Calculated properties

We ran r2SCAN meta-GGA on the 197Au Mössbauer spectrum of BaAuGe2 (Cmcm) and found that its quadrupole splitting ΔEQ of Au is 4.75 mm/s, its Vzz(Au) is 42.8 ×10²¹ V/m² and its ηQ(Au) is 0.54.
We ran r2SCAN meta-GGA on 193Ir Mössbauer spectroscopy of hexagonal ZrIr₃B₂ (P6/mmm, No. 191) and found that its quadrupole splitting ΔEQ of Ir is 1.76 mm/s, its Vzz(Ir) is 11.0 ×10²¹ V/m² and its ηQ(Ir) is 0.48.
When the 193Ir Mössbauer spectrum of Mg6IrPt5 (P2/m) is calculated with r2SCAN meta-GGA, the quadrupole splitting ΔEQ of Ir is 2.42 mm/s, the Vzz(Ir) is 15.6 ×10²¹ V/m² and the ηQ(Ir) is 0.23.
When 197Au Mössbauer spectroscopy of orthorhombic Y₄AuSe₃ (Cmmm, No. 65) is calculated with r2SCAN meta-GGA, the quadrupole splitting ΔEQ of Au is 3.09 mm/s, the Vzz(Au) is 28.3 ×10²¹ V/m² and the ηQ(Au) is 0.42.
When the 193Ir Mössbauer spectrum of MnFe14Ir (Cmmm) is calculated with r2SCAN meta-GGA, the quadrupole splitting ΔEQ of Ir is -0.46 mm/s, the Vzz(Ir) is -2.67 ×10²¹ V/m² and the ηQ(Ir) is 0.90.
When the 197Au Mössbauer spectrum of Zr3CoAu (C2/m) is calculated with r2SCAN meta-GGA, the quadrupole splitting ΔEQ of Au is 0.54 mm/s, the Vzz(Au) is 4.82 ×10²¹ V/m² and the ηQ(Au) is 0.61.
We ran r2SCAN meta-GGA on 197Au Mössbauer spectroscopy of monoclinic Ti₈AuSn₂ (C2/m, No. 12) and found that its quadrupole splitting ΔEQ of Au is -3.51 mm/s, its Vzz(Au) is -31.8 ×10²¹ V/m² and its ηQ(Au) is 0.49.
We ran r2SCAN meta-GGA on the 193Ir Mössbauer spectrum of Ti2NbIr (Ama2) and found that its quadrupole splitting ΔEQ of Ir is 0.51 mm/s, its Vzz(Ir) is 2.92 ×10²¹ V/m² and its ηQ(Ir) is 0.93.
We ran r2SCAN meta-GGA on the 197Au Mössbauer spectrum of AuIn3O6 (P-1) and found that its quadrupole splitting ΔEQ of Au is 1.10 mm/s, its Vzz(Au) is 9.46 ×10²¹ V/m² and its ηQ(Au) is 0.76.
When the 197Au Mössbauer spectrum of AgAu (Pmma) is calculated with r2SCAN meta-GGA, the quadrupole splitting ΔEQ of Au is -0.54 mm/s, the Vzz(Au) is -5.00 ×10²¹ V/m² and the ηQ(Au) is 0.25.
We ran r2SCAN meta-GGA on 197Au Mössbauer spectroscopy of tetragonal Y₈AuGe₅ (I4̄, No. 82) and found that its quadrupole splitting ΔEQ of Au is -4.22 mm/s, its Vzz(Au) is -39.8 ×10²¹ V/m² and its ηQ(Au) is 0.00.
When 197Au Mössbauer spectroscopy of tetragonal TiAgAuIn (I4̄m2, No. 119) is calculated with r2SCAN meta-GGA, the quadrupole splitting ΔEQ of Au is -0.16 mm/s, the Vzz(Au) is -1.50 ×10²¹ V/m² and the ηQ(Au) is 0.00.
When 197Au Mössbauer spectroscopy of orthorhombic BaMgAuAl₂ (Imm2, No. 44) is calculated with r2SCAN meta-GGA, the quadrupole splitting ΔEQ of Au is 2.38 mm/s, the Vzz(Au) is 22.4 ×10²¹ V/m² and the ηQ(Au) is 0.05.
We ran r2SCAN meta-GGA on 193Ir Mössbauer spectroscopy of tetragonal Ta₂Ir₂InSb (I4̄2d, No. 122) and found that its quadrupole splitting ΔEQ of Ir is 1.43 mm/s, its Vzz(Ir) is 8.17 ×10²¹ V/m² and its ηQ(Ir) is 0.93.
We ran r2SCAN meta-GGA on 193Ir Mössbauer spectroscopy of hexagonal YNi₂Ir₃ (P6/mmm, No. 191) and found that its quadrupole splitting ΔEQ of Ir is -2.88 mm/s, its Vzz(Ir) is -18.6 ×10²¹ V/m² and its ηQ(Ir) is 0.13.
We ran r2SCAN+rVV10 on 197Au Mössbauer spectroscopy of triclinic NaAuH₃ (P1̄, No. 2) and found that its quadrupole splitting ΔEQ of Au is -9.30 mm/s, its Vzz(Au) is -87.7 ×10²¹ V/m² and its ηQ(Au) is 0.02.
We ran r2SCAN meta-GGA on 197Au Mössbauer spectroscopy of orthorhombic Au₂MnGe (Pmma, No. 51) and found that its quadrupole splitting ΔEQ of Au is 2.02 mm/s, its Vzz(Au) is 17.7 ×10²¹ V/m² and its ηQ(Au) is 0.68.
When 197Au Mössbauer spectroscopy of hexagonal Nb₄AuGeC₂ (P6̄m2, No. 187) is calculated with r2SCAN meta-GGA, the quadrupole splitting ΔEQ of Au is -3.73 mm/s, the Vzz(Au) is -35.2 ×10²¹ V/m² and the ηQ(Au) is 0.00.
We ran r2SCAN meta-GGA on 193Ir Mössbauer spectroscopy of hexagonal IrPtZn₄Si₂ (P6̄m2, No. 187) and found that its quadrupole splitting ΔEQ of Ir is 1.75 mm/s, its Vzz(Ir) is 11.4 ×10²¹ V/m² and its ηQ(Ir) is 0.00.
When 197Au Mössbauer spectroscopy of hexagonal ThAuSi (P6̄m2, No. 187) is calculated with r2SCAN meta-GGA, the quadrupole splitting ΔEQ of Au is 1.24 mm/s, the Vzz(Au) is 11.7 ×10²¹ V/m² and the ηQ(Au) is 0.00.
We ran r2SCAN meta-GGA on the 193Ir Mössbauer spectrum of Y3Mg2RhIr2In (Amm2) and found that its quadrupole splitting ΔEQ of Ir is 3.11 mm/s, its Vzz(Ir) is 18.9 ×10²¹ V/m² and its ηQ(Ir) is 0.66.
We ran r2SCAN meta-GGA on 193Ir Mössbauer spectroscopy of orthorhombic ScIrGa₂ (Cmcm, No. 63) and found that its quadrupole splitting ΔEQ of Ir is 2.01 mm/s, its Vzz(Ir) is 12.7 ×10²¹ V/m² and its ηQ(Ir) is 0.37.
We ran r2SCAN meta-GGA on 197Au Mössbauer spectroscopy of tetragonal HfPdAu (P4/nmm, No. 129) and found that its quadrupole splitting ΔEQ of Au is -2.12 mm/s, its Vzz(Au) is -20.0 ×10²¹ V/m² and its ηQ(Au) is 0.00.
We ran r2SCAN meta-GGA on the 193Ir Mössbauer spectrum of Na2GeIr2S6 (C2/m) and found that its quadrupole splitting ΔEQ of Ir is 1.22 mm/s, its Vzz(Ir) is 7.78 ×10²¹ V/m² and its ηQ(Ir) is 0.29.
We ran r2SCAN meta-GGA on 193Ir Mössbauer spectroscopy of orthorhombic Y₂IrPdIn₄ (Amm2, No. 38) and found that its quadrupole splitting ΔEQ of Ir is 1.52 mm/s, its Vzz(Ir) is 8.58 ×10²¹ V/m² and its ηQ(Ir) is 0.97.
When the 197Au Mössbauer spectrum of NiAuF (Pmn21) is calculated with r2SCAN meta-GGA, the quadrupole splitting ΔEQ of Au is 2.52 mm/s, the Vzz(Au) is 23.5 ×10²¹ V/m² and the ηQ(Au) is 0.23.
When 197Au Mössbauer spectroscopy of tetragonal Ti₂Pd₂Au₂InAl (P4̄m2, No. 115) is calculated with r2SCAN meta-GGA, the quadrupole splitting ΔEQ of Au is 0.36 mm/s, the Vzz(Au) is 3.40 ×10²¹ V/m² and the ηQ(Au) is 0.21.
When 197Au Mössbauer spectroscopy of monoclinic Pd₄AuAs (C2/m, No. 12) is calculated with r2SCAN meta-GGA, the quadrupole splitting ΔEQ of Au is 1.29 mm/s, the Vzz(Au) is 11.0 ×10²¹ V/m² and the ηQ(Au) is 0.79.
We ran r2SCAN meta-GGA on the 193Ir Mössbauer spectrum of CoRhIr (P3m1) and found that its quadrupole splitting ΔEQ of Ir is 1.01 mm/s, its Vzz(Ir) is 6.57 ×10²¹ V/m² and its ηQ(Ir) is 0.00.
When 197Au Mössbauer spectroscopy of orthorhombic Cu₄Au (Immm, No. 71) is calculated with r2SCAN meta-GGA, the quadrupole splitting ΔEQ of Au is 1.47 mm/s, the Vzz(Au) is 12.0 ×10²¹ V/m² and the ηQ(Au) is 0.99.
When 197Au Mössbauer spectroscopy of monoclinic K₃AuSe₁₃ (P2/c, No. 13) is calculated with r2SCAN+rVV10, the quadrupole splitting ΔEQ of Au is 1.67 mm/s, the Vzz(Au) is 15.7 ×10²¹ V/m² and the ηQ(Au) is 0.12.
We ran r2SCAN meta-GGA on the 193Ir Mössbauer spectrum of Ir2VGa (P4/mmm) and found that its quadrupole splitting ΔEQ of Ir is 2.34 mm/s, its Vzz(Ir) is 15.2 ×10²¹ V/m² and its ηQ(Ir) is 0.02.